Hf2NiSi2 (#12), -1.2% (001) biaxial strain / PBEsol / density of states within about 0.2 eV of the Fermi level 0.525 states/eV per atom / energy relative to the unstrained cell 4.231 meV/atom / mean in-plane stress, positive in tension -3.931 GPa
HgAsP (P3m1) / PBEsol / density of states within about 0.2 eV of the Fermi level 0.160 states/eV per atom / mean Fermi velocity 6.231 10⁵ m/s / shear modulus (Hill average) 10.54 GPa / Young's modulus (Hill average) 27.46 GPa / elastic constant C11 92.17 GPa / elastic constant C12 21.77 GPa
Ba2Au5Sb2As (#115) / rSCAN (remark: doubtful) / density of states within about 0.2 eV of the Fermi level 0.268 states/eV per atom
Sc3BiO (#221) / HSE06 / density of states within about 0.2 eV of the Fermi level 0.854 states/eV per atom
Mg4PdAu2 (#166) / HSE06 / density of states within about 0.2 eV of the Fermi level 0.292 states/eV per atom
Ti2ZrSe2Te4 (#156), -0.8% (0001) biaxial strain / r2SCAN+rVV10 / density of states within about 0.2 eV of the Fermi level 0.473 states/eV per atom / energy relative to the unstrained cell 1.180 meV/atom / mean in-plane stress, positive in tension -0.885 GPa
V2Sn (#139), +1.5% (001) biaxial strain / r²SCAN / density of states within about 0.2 eV of the Fermi level 0.621 states/eV per atom / mean Fermi velocity 3.329 10⁵ m/s / energy relative to the unstrained cell 5.494 meV/atom / mean in-plane stress, positive in tension 3.607 GPa
Sc2Cr2CSi2 (C2/m), +2% uniaxial strain along [001] / PBEsol / density of states within about 0.2 eV of the Fermi level 0.393 states/eV per atom / energy relative to the unstrained cell 2.604 meV/atom / uniaxial stress, positive in tension 3.050 GPa
Ni2Ir4GaAl (#123) / PBEsol / density of states within about 0.2 eV of the Fermi level 1.083 states/eV per atom / spin polarisation near the Fermi level -20.79 % / largest spin moment on one atom 0.732 μB / orbital moment of the most magnetic element 0.004 μB / shear modulus (Hill average) 83.34 GPa / Young's modulus (Hill average) 225.9 GPa
UReB3 (#194) / rMS-RPBEl / density of states within about 0.2 eV of the Fermi level 0.684 states/eV per atom
Mo3Co2NiSi3 (#156), +2% axial strain in the [1-100] direction / AM05 / density of states within about 0.2 eV of the Fermi level 0.606 states/eV per atom
Ba2Pt3CuSn4 (P-4m2), +1.5% uniaxial strain along [001] / PBEsol / density of states within about 0.2 eV of the Fermi level 0.511 states/eV per atom / energy relative to the unstrained cell 1.284 meV/atom / uniaxial stress, positive in tension 1.135 GPa
Ti3Sn (Pm-3m), +1.2% biaxial strain in the (110) plane / rev-vdW-DF2 / density of states within about 0.2 eV of the Fermi level 1.526 states/eV per atom / mean Fermi velocity 1.823 10⁵ m/s / energy relative to the unstrained cell 3.170 meV/atom / mean in-plane stress, positive in tension 2.687 GPa
HfTaAl (P63/mmc), on the lattice of TiTaAl / r²SCAN / density of states within about 0.2 eV of the Fermi level 0.331 states/eV per atom / shear modulus (Hill average) 106.5 GPa / Young's modulus (Hill average) 274.0 GPa / elastic constant C11 376.9 GPa / elastic constant C12 171.5 GPa / elastic constant C13 98.03 GPa
Mo5W4Al (#123) / r2SCAN+D3(BJ)-ATM / density of states within about 0.2 eV of the Fermi level 0.677 states/eV per atom
PdNi2InSb (P3m1) / r²SCAN / density of states within about 0.2 eV of the Fermi level 0.519 states/eV per atom